First-principles data

| Compound | Space group | Case | Functional | Remark | ΔE_sub [eV] |
|---|---|---|---|---|---|
| Zr6AuAg | Pm-3 | Zn substituting for Ag, 1 in 4 | r²SCAN | - | -0.48 |
| Ga4Pd3Pt | R3, No. 146 | palladium-site indium, substitution level 1/12 | PET-OMat-S (machine-learned potential) | - | 1.85 |
| stannite Cu2HgSiTe4 | - | silicon-site germanium, substitution level 1/5 | r²SCAN+SOC | - | 0.02 |
| cubic Laves phase Cr2Ta | - | chromium-site zirconium, substitution level 1/16 | GGA-PBEsol | - | 1.51 |
| CaPtSi | P2_13, No. 198 | silicon-site tin, substitution level 1/16 | vdW-DF-cx | doubtful: it includes the strain energy of another functional's geometry | 0.83 |
| half-Heusler MgNiSb | - | magnesium-site cadmium, substitution level 1/8 | GGA-PBEsol | - | 0.85 |
| ordered LaFeGe0.5Si0.5 | P4mm, No. 99 | silicon-site aluminum, substitution level 1/4 | r²SCAN+SOC | - | 1.30 |
| silver(II) sulphate (AgSO4) | P-1, No. 2 | sulfur-site bromine, substitution level 1/6 | PET-OMAD-S (machine-learned potential) | - | 7.70 |
| O3Sr2Zn | C2/c, No. 15 | zinc-site gallium, substitution level 1/4 | r²SCAN | - | 0.86 |
| Co2HfSi2 | I4/mmm, No. 139 | hafnium-site lithium, substitution level 1/5 | vdW-DF-C09 | doubtful: it includes the strain energy of another functional's geometry | 2.28 |
| xifengite (Fe5Si3) | - | silicon-site lithium, substitution level 1/12 | HSE06 | - | 0.92 |
| wurtzite zinc monoselenide | - | zinc-site lead, substitution level 1/18 | SevenNet-0 (machine-learned potential) | - | 1.22 |
| A15 Nb3Pt | Pm-3n, No. 223 | platinum-site zinc, substitution level 1/8 | SevenNet-l3i5 (machine-learned potential) | - | 1.54 |
| AgGeSi2Sr2 | Fmmm, No. 69 | silicon-site gallium, substitution level 1/8 | LDA | doubtful: it includes the strain energy of another functional's geometry | 0.14 |
| ordered W0.75Mo0.25O3 | Pmm2, No. 25 | tungsten-site tantalum (site 2 of 2), substitution level 1/6 | PET-OMAD-S (machine-learned potential) | - | -0.93 |
| ordered CdGe0.5Si0.5P2 | I-4, No. 82 | phosphorus-site tin, substitution level 1/20 | HSE06 | doubtful: it includes the strain energy of another functional's geometry | 1.92 |
| InVO4 | Cmcm | Na substituting for In, 1 in 6 | r²SCAN | - | 4.55 |
| Ca2In9La | P4/mmm, No. 123 | calcium-site strontium, substitution level 1/4 | OFR2 | doubtful: it includes the strain energy of another functional's geometry | 0.09 |
| Cr2N4NbTi | P1, No. 1 | nitrogen-site chlorine (site 5 of 8), substitution level 1/16 | SevenNet-l3i5 (machine-learned potential) | doubtful | 1.71 |
| wurtzite cadmium monosulfide | - | cadmium-site tin, substitution level 1/24 | PET-MAD-S 1.6 (machine-learned potential) | - | 1.62 |
| inverse Heusler Fe2CoSi | F-43m | Rh substituting for Co, 1 in 8 | HSE06 | doubtful: it includes the strain energy of another functional's geometry | -1.69 |
| ordered Hg0.75Zn0.25Se0.5Te0.5 | Pm, No. 6 | tellurium-site iodine (next to 4 Hg), substitution level 1/8 | GGA-PBEsol | - | -0.26 |
| MgZrIrCo | F-43m | Pt substituting for Co, 1 in 8 | r²SCAN | doubtful: the cells may be in different spin or electronic states, so their differences needn't come from the stated change | -2.84 |
| ZnO2 | Pa-3 | Ge substituting for Zn, 1 in 8 | r²SCAN | - | 2.44 |
| CaAl2O4 | P21/m | Pb substituting for Al (site 1 of 2), 1 in 8 | HSE06 | - | 8.53 |
| C4MoTiZr2 | R3m, No. 160 | carbon-site phosphorus (next to 3 Mo and 3 Zr), substitution level 1/16 | r²SCAN | doubtful: the cell, or its vacuum, may be too small for this result | -0.40 |
| CSc4Sn2 | I4/mmm, No. 139 | carbon-site silicon, substitution level 1/5 | SevenNet-0 (machine-learned potential) | - | 2.19 |
| ordered La4Ge2.5Sn0.5 | I-4, No. 82 | germanium-site arsenic (site 1 of 2), substitution level 1/10 | HSE06 | - | -1.33 |
| La4Sn3 | I-43d, No. 220 | tin-site aluminum, substitution level 1/12 | HSE06 | - | 1.77 |
| AuHfIn | P-6m2, No. 187 | indium-site magnesium, substitution level 1/12 | GGA-PBEsol | doubtful | 0.20 |
| Ir4MnSi3Y2 | P-4m2, No. 115 | yttrium-site scandium, substitution level 1/8 | PET-OMat-S (machine-learned potential) | not the ground state | 0.55 |
| Ba2Cu2Cd2S5 | C2/m | Ni substituting for Cu, 1 in 6 | r²SCAN+rVV10 | - | 0.42 |